DFT results

Crystal	Symmetry	Functional	Density of electronic states g(E) within roughly 0.2 eV on either side of the Fermi level [states/eV per atom]	Mean Fermi speed [10⁵ m/s]
TiPtSi2	Pmmm	r2SCAN meta-GGA	0.519	4.938